{"compound": "Pt₅Ag", "space_group": "Cmmm", "method": "EAM (force field)", "mean atomic volume [Å3/atom]": 15.1}
{"compound": "La₄OsRhFe₂Si₈", "space_group": "Cm", "method": "r2SCAN", "mean atomic volume [Å3/atom]": 18.6}